First-principles data

According to r²SCAN, A15 V3Pb (Pm-3n) has a wavenumber of the lowest-lying optical phonon at the Brillouin zone centre (negative if imaginary) of 66.70 cm^-1. According to PBEsol, CdHgTe2 (P3m1) (at 2 GPa) has a wavenumber of the lowest-lying optical phonon at the Brillouin zone centre (negative if imaginary) of 17.86 cm^-1. At the PBE level, Sr2HfTiO6 (I4/m) shows a wavenumber of the lowest-lying optical phonon at the Brillouin zone centre (negative if imaginary) of -35.89 cm^-1. At the MACE-MPA-0+D3(BJ) (machine-learned potential) level, BaAl2TiO6 (P4/mmm) shows a wavenumber of the lowest-lying optical phonon at the Brillouin zone centre (negative if imaginary) of -313.5 cm^-1. At the PET-OMat-S (machine-learned potential) level, Ti3W2VN6 (Amm2) shows a wavenumber of the lowest-lying optical phonon at the Brillouin zone centre (negative if imaginary) of 136.0 cm^-1. According to PBEsol, Nb2Mo (P-3m1) has a wavenumber of the lowest-lying optical phonon at the Brillouin zone centre (negative if imaginary) of 176.1 cm^-1. According to PBEsol, ScInN2 (R-3m) (under biaxial strain of -2.4% in the (0001) plane) has a wavenumber of the lowest-lying optical phonon at the Brillouin zone centre (negative if imaginary) of 140.1 cm^-1. According to PBEsol, CaCd2P2 (P-3m1) (at 1.5 GPa) has a wavenumber of the lowest-lying optical phonon at the Brillouin zone centre (negative if imaginary) of 79.90 cm^-1. At the PBE level, TiO2 (P4_2/nmc) (keeping the HfO2 lattice) shows a wavenumber of the lowest-lying optical phonon at the Brillouin zone centre (negative if imaginary) of -155.2 cm^-1. At the rev-vdW-DF2 level, ScHO2 (Cmc2_1) shows a wavenumber of the lowest-lying optical phonon at the Brillouin zone centre (negative if imaginary) of 171.3 cm^-1. According to PBE, LiNbO3 (P4mm) has a wavenumber of the lowest-lying optical phonon at the Brillouin zone centre (negative if imaginary) of 168.0 cm^-1. According to PBEsol, layered LiCoO2 (+4.5% strain applied along the [0001] axis) has a wavenumber of the lowest-lying optical phonon at the Brillouin zone centre (negative if imaginary) of 203.2 cm^-1.